| compound | space group | system | functional | remark | emission linewidth at 0 K for hole capture by the -3 charge state [eV] |
|---|---|---|---|---|---|
| monoclinic HfO2 | P21/c | Re on Hf's site, net spin 3 μB at charge -2 and 2 μB at charge -3, in a metastable form at charge -3 | r2SCAN | one charge is never the lowest (negative U); the spin is unsure; one charge would lose its carrier to a band; the host also self-traps holes; such values missed their lab check | 0.46 |